DFT results

Calculations on an O atom (bonded to 3 In and 1 Zn; 3.77 Å from the defect) at an O vacancy with one H 4.4 Å away (charge +1; as H on metal; the missing O was bonded to 2 Ga and 1 Zn; the metals nearest to the vacant site are Ga at 1.8 Å, Ga at 2.0 Å, Zn at 2.7 Å, Zn at 2.9 Å and Zn at 3.2 Å) in amorphous phase of InGaZnO4 (3 K/ps quench) with HSE06 on r²SCAN geometries (remark: such values missed their lab check; a learned potential made the glass; the sign means little, as η is near 1) yield a quadrupole coupling C_Q of ¹⁷O of 2.47 MHz.
Calculations on gallium-substituted rock-salt MgO with 2 Mg vacancies, 4 Ga for Mg per 16 formula units (minimum-energy arrangement found, unstressed, SG C2/m, axes of the pseudocubic cell labeled a ≤ b ≤ c, single domain, T = 0 K, fixed strain) with r²SCAN+rVV10 with PBEsol's Born charges and ε∞ (remark: not checked against measurements; r2SCAN+rVV10 misses the rise in permittivity seen in real (Be,Mg)O films) yield a permittivity between fields of ±1 MV/cm (along c) of 20.5, a polarization induced by 1 MV/cm (along c) of 1.72 μC/cm² and an energy density stored at 1 MV/cm (along c) of 0.87 J/cm³.
Calculations on AlAs in F-43m (in biaxial tension in (100), equal strains in the plane, free along its normal) with r2SCAN (remark: not checked against measurements) yield an ideal biaxial strength (first peak of the true stress) of 14.7 GPa, an engineering biaxial strain at the peak stress of 22 % and a ratio of the ideal strength to the biaxial modulus of 0.123.
Calculations on calcium incorporated on the yttrium sublattice (CaY) in cubic Y2O3 (Y sublattice position coordinated by 6 O atoms, mean separation 2.28 Å, total spin magnetization 1 μB (charge state 0), 0 μB (charge state -1)) with HSE06 (remark: the same atoms are lower as another defect) yield a mass-weighted displacement ΔQ between the charge states (0/-1) of 2.66 amu^½ Å and a largest displacement of an atom between the charge states (0/-1) of 0.15 Å.
Calculations on the TiO(CH3CH(CH3)O)2* → TiO(CH3CH(CH3)O)* + CH3CH(CH3)O* step on TiN(100) (N/Ti termination) with harmonic transition-state theory on RPBE//rev-vdW-DF2 yield a log10 of the forward rate constant in s⁻¹ (200 °C) of -9.1, a log10 of the forward rate constant in s⁻¹ (300 °C) of -5.3, a log10 of the forward rate constant in s⁻¹ (400 °C) of -2.7 and a log10 of the backward rate constant in s⁻¹ (300 °C, per site at unit coverages) of 3.5.
With DD-RSH-CAM, we obtain for interstitial Co in ZrSiO4 in I41/amd (remark: a lower state may be missing; this method missed its lab check on levels) an emission width at 300 K (hole capture at charge +1) of 0.73 eV.
With HISS, we obtain for bismuth incorporated on the lanthanum sublattice (BiLa) in hexagonal La2O3 in P-3m1 (total spin moment of 0 μB in the 0 charge state and 1 μB in the -1 charge state, with a metastable structure in the 0 charge state) (remark: one charge is never the lowest (negative U); the host also self-traps holes; from an extrapolated curve; such barriers missed their lab check, and real ones can be far lower) a Marcus capture barrier (hole capture at charge -1) of 1.34 eV.
With ωB97X-D3(BJ), we obtain for the gas-phase protolysis Ti(N(CH3)2)2Cl2 + N2H4 → Ti(N(CH3)2)(NH2NH)Cl2 + HN(CH3)2 an activation entropy at 298 K and 1 bar (from separated reactants, singlet path) of -200.5 J/(mol K) and a zero-point contribution to the activation enthalpy (from separated reactants, singlet path) of -1.8 kJ/mol.
Calculations on the reaction C2H2* → 2 CH* on Sc/Si-terminated ScSi(010) (axes c < a < b) with rev-vdW-DF2 (remark: this method missed its lab check) yield an activation barrier from the adsorbed reactant of 1.36 eV and an energy of the transition state relative to the gas-phase reactant of -0.73 eV.
With r2SCAN, we obtain for a free-standing 1.18 nm diameter [110] nanowire of Os2Al3 in I4/mmm (35 atoms per repeat, as Al21Os14, 300 K, current along the wire) (remark: not checked against measurements; partly reconstructed from the ideal cut; magnetic here, unlike the bulk, perhaps spuriously; its moments gain little, and may vanish with more k-points) a ballistic conductance of 4.06 G₀, a ballistic conductance per cross-sectional area of 0.289 ×10¹⁵ S/m², a ratio to the bulk's ballistic conductance per area of 0.518, a ratio to the bulk's conductivity (at the same constant relaxation time) of 0.268 and a share of the ballistic conductance in the majority spin channel of 58 %.
Calculations on Cu Σ5 (001) twist GB (fcc) with F (Cu substitutional site, 0.9 Å off the boundary plane, 1 solute/0.64 nm²) with r2SCAN (remark: this method missed its lab check) yield a segregation energy from a substitutional site in bulk Cu (negative if bound) of -0.74 eV.
With LAK on r²SCAN geometries, we obtain for MgZnO2 (Pmc21) with F replacing 6.25% of the O atoms, i.e. 2.6×10²¹ F atoms per cm³ (ordered alloy, periodic array of neutral dopants, site beside 2 Mg and 2 Zn, at the undoped r2SCAN lattice, site symmetry m, no spin-orbit coupling) (remark: the same calculation in HSE06 missed its lab check; another form is close in energy, and other methods may prefer it) a computed change in the band gap (undoped host with as many electrons in jellium) of -0.029 eV, a rise of the absorption edge (undoped host with as many electrons in jellium) of 1.556 eV, an optical effective mass (undoped host with as many electrons in jellium) of 0.595 m_e and a unscreened plasma energy (undoped host with as many electrons in jellium) of 2.48 eV.
With r2SCAN, we obtain for Mg on Hf's site in HfZrO4 in Pc (polar orthorhombic phase, Hf and Zr in alternate (001) planes, charge -1, C1 symmetry, atom: the defect's Mg, with 7 O as neighbours) a single-atom (Einstein) wavenumber (stiffest axis, with all other atoms held) of 337 cm-1, a single-atom (Einstein) wavenumber (middle axis, with all other atoms held) of 285 cm-1 and a single-atom (Einstein) wavenumber (softest axis, with all other atoms held) of 249 cm-1.
With PBE0-D4//rev-vdW-DF2, we obtain for gaseous MgC11H21NO3 in the saturated vapor over solid Mg2(dmamp)2(acac)2 (molecular crystal, sp. gr. P-1, Z(primitive) = 1) (remark: the same calculation in rev-vdW-DF2 missed its lab check on differences between like compounds; melting and decomposition are ignored; this method overstates metal-organics' vapor pressures, on average over tenfold) a mole fraction (at the temperature where the vapor pressure is 1 Torr) of 3.4e-10.
Calculations on P21/c Hf0.75Zr0.25O2 with 6.25% of the cations replaced by La, charge-balanced by O vacancies at 1.56% site concentration (relaxed lattice parameters and positions (zero stress), one Hf23Zr7La2O63 SQS, no configurational averaging) with PBEsol (remark: not checked against measurements) yield an energy relative to the polar Pca21 phase of -30.0 meV per formula unit.
Calculations on F on O's site next to Mg on Al's site in rhombohedral LaAlO3 in R-3c (charge 0, atom: Mg with 5 O at 1.95 to 1.99 Å and 1 F at 2.02 Å, part of the defect) with r²SCAN ΔSCF (remark: such values missed their lab check, which had only other elements; the frozen core may make Mg's shifts 10 to 20% too large) yield a core-level Mg 2p binding-energy shift (relative to Mg on Al's site at charge -1) of 0.47 eV, an initial-state part of the Mg 2p shift (relative to Mg on Al's site at charge -1) of 0.43 eV and a final-state (screening) part of the Mg 2p shift (relative to Mg on Al's site at charge -1) of 0.04 eV.
Calculations on a free-standing brookite TiO2 nanosheet with (111) faces and 4 cation layers (H2O adsorbed on both surfaces at 7 per 74 Å² each, indexed to lattice parameters 9.2, 5.4 and 5.1 Å) with PBEsol on r²SCAN+rVV10 geometries (remark: the same calculation in r2SCAN+rVV10 missed its lab check) yield a surface energy (mean of both faces, relative to the crystal and free H2O at 0 K) of -0.5 J/m² and an energy change from the bare film (per H2O taken up, negative if favorable) of -0.943 eV.
Calculations on the vacancy–nitrogen complex (VIn–NO) in bixbyite In2O3 (In sublattice position coordinated by 6 O atoms, mean separation 2.19 Å, total spin magnetization 0 μB (charge state +2), 1 μB (charge state +1)) with HSE06 + one-dimensional multiphonon theory (remark: it has rearranged away from the named sites; one charge is never the lowest (negative U); the host also self-traps holes; the repulsion is overstated; such values missed their lab check badly, and real capture can be far faster) yield a direct multiphonon capture cross-section at 300 K (hole capture at charge +1) of 1.3e-23 cm², a direct multiphonon capture cross-section at 450 K (hole capture at charge +1) of 2e-22 cm², a direct multiphonon capture coefficient at 300 K (hole capture at charge +1) of 6.6e-17 cm³/s and an activation energy of the capture cross-section near 300 K (hole capture at charge +1) of 0.18 eV.
Calculations on CH3 on Si-terminated NiSi2(111) with 1.7 preadsorbed PF3 per nm² (1.15 nm² surface supercell) with r²SCAN+rVV10//rev-vdW-DF2 (remark: the same calculation in rev-vdW-DF2 missed its lab check on clean surfaces; an adsorbed state may be short-lived) yield an adsorption energy (negative if bound) of -2.71 eV and a change in adsorption energy from the clean surface (positive if weaker) of -0.01 eV.
Calculations on an O atom (bonded to 3 Al at 1.79 to 1.96 Å; 4.8 Å from the defect's centre; 4.0 Å into the amorphous Al2O3 from the interface at the C face (000-1) of 4H-SiC) at an O vacancy (charge -2; 1.8 Å into the amorphous Al2O3 from the interface at the C face (000-1) of 4H-SiC) in a stack of Al2O3 on (0001)-oriented SiC (4H polytype) with PBEsol ΔSCF on HSE06 geometries (remark: atoms' shifts narrowly missed their lab check; one small model of the interface) yield a core-level O 1s binding-energy shift (relative to the mean line inside the amorphous Al2O3 without the defect) of -0.59 eV, an initial-state part of the O 1s shift (relative to the mean line inside the amorphous Al2O3 without the defect) of -0.28 eV and a final-state (screening) part of the O 1s shift (relative to the mean line inside the amorphous Al2O3 without the defect) of -0.31 eV.
Calculations on an In atom (bonded to 5 O and 1 H; to 6 O without the defect; 2.01 Å from the defect) at an O vacancy holding one H (charge +1; as H on metal; the missing O was bonded to 1 In and 2 Ga; nearest metals Ga at 2.0 Å, In at 2.1 Å, Ga at 3.0 Å, Ga at 3.1 Å and Ga at 3.6 Å) in amorphous In-Ga oxide (In:Ga = 1:5) with r2SCAN (remark: such values missed their lab check, which had only other elements; a learned potential made the glass) yield a quadrupole coupling C_Q of ¹¹⁵In of 211 MHz and a field-gradient asymmetry η of 0.56.
With PBEsol, we obtain for SnS-structured SnS in the monolayer limit (in a form that is relaxed from a start with the two planes slid opposite ways, and the metals close together between the chalcogens, on the polar form's lattice) (remark: not checked against measurements) an energy relative to the polar form of 435.24 meV per 4-atom cell.
With r²SCAN+rVV10 with HSE06 band edges, we obtain for strontium incorporated on the germanium sublattice (SrGe) in orthorhombic GeSe (each chemical potential set to the energy per atom of the pure element) (remark: not checked against measurements) a formation energy with Fermi level in mid gap of -3.79 eV and a most stable charge with Fermi level in mid gap of 0.00 e.
Calculations on the perovskite polymorph of NaTaO3 ((110) film at +2% biaxial strain, space group Pna21) with r²SCAN+rVV10 (remark: not checked against measurements) yield a mean bond length of Na of 2.571 Å, a shortest bond of Na of 2.401 Å, an effective coordination number of Na of 8.2, a largest displacement of Na from its ideal site of 0.17 Å, a mean bond length of Ta of 1.986 Å and a shortest bond of Ta of 1.954 Å.